Calculated properties

Calculations on WCu$_5$ (No. 12) with EAM (force field) (remark: without LO-TO splitting) yield an ω$_{max}$(Γ) of 255 1/cm.

Calculations on Sn3HfO8 (Immm) with PBEsol (remark: without LO-TO splitting) yield an ω$_{max}$(Γ) of 757 1/cm.